{"compound": "Pd9AuIn2", "space_group": "P4/mmm", "method": "DFT (r2SCAN)", "density of states within about 0.4 eV of the Fermi level [states/eV per atom]": 0.788}
{"compound": "ordered Si0.5Ge0.5", "space_group": "No. 91", "system": "neutral antisite Si on the Ge sublattice, 64-atom cell", "method": "DSH", "calculated widest gap near the Fermi level [eV]": 0.953, "calculated gap between filled and empty levels [eV]": 0.953, "expt.": "Si0.5Ge0.5 (alloy, amorphous): optical gap = 1.45 eV (film, hydrogenated a-Si,Ge:H, about 50 at.% Ge, glow discharge, Tauc plot)"}
{"compound": "YAu2In", "system": "film with its surfaces parallel to the (11-20) planes, about 9 Å thick (on the ordered crystal's own axes)", "method": "DFT-PBEsol", "work function [eV]": 4.15}
{"compound": "MgSc2N (10-10)", "space_group": "No. 194", "system": "13.9 Å film", "method": "DFT (r2SCAN)", "density of states within about 0.2 eV of the Fermi level [states/eV per atom]": 0.875}